DFT results

At the rev-vdW-DF2 level, a (11-20) slab of Ga2Au2ScY (thickness ~9 Å, Cu replacing the outermost Au atoms) shows a near-Fermi-level density of states (DOS, window half-width ≈ 0.2 eV) of 0.682 states/eV per atom. At the r2SCAN meta-GGA level, neutral v(O) in PbLaSbO6 (#149) (27-atom supercell, referenced to the pure elements) shows a defect formation enthalpy ΔHf of 2.65 eV. At the PET-OMAD-S (machine-learned potential) level, Mo3N2 (#167) shows a stiffness matrix element C44 of 130.3 GPa, a Poisson's ratio (Voigt–Reuss–Hill average) of 0.316, a longitudinal acoustic velocity (polycrystalline average) of 7.071 km s⁻¹, a polycrystalline transverse sound velocity of 3.668 km s⁻¹ and a Debye temperature derived from elastic moduli of 548.7 K. According to PET-OMat-S (machine-learned potential), neutral v(B) in AlGaBN3 (#9) (36-atom supercell, referenced to the pure elements) (remark: doubtful: the cell, or its vacuum, may be too small for this result) has a defect formation enthalpy ΔHf of 7.25 eV. At the PBEsol+D3 level, AlIn4P2Sb3(100) (#5) (14.6-Å-thick slab) shows a calculated band-gap energy of 0.85 eV. According to r²SCAN+SOC, AlZnAg2Y4(10-10) (#166) (7.3-Å-thick slab) has a work function Φ of 3.28 eV. At the TM level, neutral v(W) (next to 6 Nb and 2 W) in W5Nb3 (#229) (cell size N_atoms = 32) shows a near-Fermi-level density of states (DOS, window half-width ≈ 0.4 eV) of 0.652 states/eV per atom. According to vdW-DF-cx, Cr(Mo) in MoW2Te6 (#187) (1 of 4 replaced) (remark: doubtful: it includes the strain energy of another functional's geometry) has a ΔE_sub of 0.76 eV.